{"compound": "TiN", "space_group": "Fm-3m", "system": "brittle cleavage on a (100) plane containing an interstitial oxygen layer, 2.79 O per nm² or 1 per 4 primitive cells of the plane, neutral cell, cut between atomic planes 2.12 Å apart, with Ti and N outermost on both sides", "method": "DFT-r2SCAN", "remark": "not checked against measurements", "change in relaxed cleavage energy per oxygen atom (energy of segregation from the crystal to the cleaved surface, negative means embrittlement) [eV]": -4.90, "relative change in relaxed W_sep vs. the pure crystal [%]": -74.1, "relaxed W_sep (total for the two surfaces) [J/m²]": 0.764}